First-principles data

According to r²SCAN+D3(BJ), $\mathrm{P_{Te}}$ (site 2 of 3) in Sb$_4$Te$_3$ (C2/m) (1 out of 18) has a substitution energy of 0.77 eV.
At the PET-OMat-S (machine-learned potential) level, Se substituting for S (site 1 of 3) in Ga4TeS3 (Cm) (1 in 12) (remark: doubtful: it includes the strain energy of another functional's geometry) shows a substitution energy of 0.04 eV.
At the r²SCAN+SOC level, $\mathrm{Sr_{La}}$ in low-temperature orthorhombic La$_2$CuO$_4$ (1 out of 8) (remark: doubtful: it includes the strain energy of another functional's geometry) shows a substitution energy of 2.07 eV.
At the r²SCAN+rVV10 level, $\mathrm{Si_{Ge}}$ (8-fold site) in Ca$_5$Ge$_3$O (Fmmm) (1 out of 12) shows a substitution energy of 0.55 eV.
According to HSE06, $\mathrm{Si_{Sb}}$ (site 1 of 3) in Ga$_7$P$_4$Sb$_3$ (Cm) (1 out of 9) (remark: doubtful: it includes the strain energy of another functional's geometry) has a substitution energy of 0.47 eV.
At the PBEsol level, $\mathrm{P_{S}}$ (site 3 of 3) in Sc$_6$GeS$_5$ (C2/m) (1 out of 20) shows a substitution energy of 0.65 eV.
According to r²SCAN+rVV10, $\mathrm{As_{N}}$ in MnCN$_2$ (R$\bar{3}$m) (1 out of 16) has a substitution energy of 3.54 eV.
According to GAM, $\mathrm{Zn_{Fe}}$ in FeMnAl$_2$ (P4/mmm) (1 out of 8) (remark: doubtful: it includes the strain energy of another functional's geometry) has a substitution energy of -0.58 eV.
According to PBEsol, $\mathrm{Au_{Cu}}$ in Pt$_7$Cu$_2$ (P$\bar{3}$1m) (1 out of 6) has a substitution energy of 0.56 eV.
According to HSE06, $\mathrm{Mg_{Cu}}$ in KCuH$_2$ (I$\bar{4}$2d) (1 out of 8) (remark: doubtful: it includes the strain energy of another functional's geometry) has a substitution energy of 1.67 eV.
At the SevenNet-0 (machine-learned potential) level, $\mathrm{As_{Si}}$ in V$_6$RhSi (Pm$\bar{3}$) (1 out of 4) shows a substitution energy of -0.06 eV.
According to r²SCAN+SOC, $\mathrm{Pb_{Ga}}$ (next to 3 N) in Ga$_4$N$_3$As (Cm) (1 out of 16) (remark: doubtful: it includes the strain energy of another functional's geometry) has a substitution energy of 3.54 eV.
According to PBEsol, $\mathrm{Zn_{Ga}}$ (14-fold site) in Ir$_3$PtGa$_4$ (P4/mmm) (1 out of 16) has a substitution energy of 0.26 eV.
According to r²SCAN, Ga substituting for Ge (next to 1 C) in Ge5Si9C2 (Pmm2) (1 in 20) has a substitution energy of 0.21 eV.
According to r²SCAN-L, $\mathrm{Ta_{Hf}}$ in Hf$_2$Cr$_3$Mn (R$\bar{3}$m) (1 out of 8) (remark: doubtful: it includes the strain energy of another functional's geometry) has a substitution energy of 0.03 eV.
According to SevenNet-l3i5 (machine-learned potential), $\mathrm{Pt_{Rh}}$ in RhSi$_2$ (C2/m) (1 out of 12) has a substitution energy of 0.47 eV.